Computed values

Formula & Case & Method & Result \\
\hline
gaseous WF4Cl⁻ & triplet, anion of: chlorotetrafluorotungsten & ωB97X-D3(BJ) & center-to-ligand d_min(W–F) 1.890 Å; longest W–F distance from the central atom to a ligand 1.984 Å; R_W–Cl 2.415 Å; smallest angle subtended at tungsten by its chlorine and fluorine neighbours 91 deg; largest angle subtended at W by Cl and F 180 deg; θ_min(F–W–F) 89 deg \\
gaseous WF5(NCO)⁺ & doublet, cation of: pentafluoro(isocyanato)tungsten & ωB97X-D3(BJ) & center-to-ligand d_min(W–F) 1.781 Å; longest W–F distance from the central atom to a ligand 1.812 Å; R_W–N 2.207 Å; θ_min(F–W–F) 89 deg; maximum bond angle θ(F-W-F) 171 deg; smallest angle subtended at tungsten by its fluorine and nitrogen neighbours 79 deg \\